At the HSE06 hybrid DFT level, Nb on W's site beside P on S's site in free-standing monolayer 2H-WS₂ shows a most stable charge state for E_F at midgap of -1 e, a most positive stable charge state of 0.00 e and a lowest stable charge state of -2 e.
At the dielectric-dependent range-separated hybrid r2SCAN level, a single Cs atom adsorbed on a suspended h-BN monolayer (remark: a further charge may be stable) shows a most stable charge state for E_F at midgap of 1 e, a most positive stable charge state of 1 e and a lowest stable charge state of 0.00 e.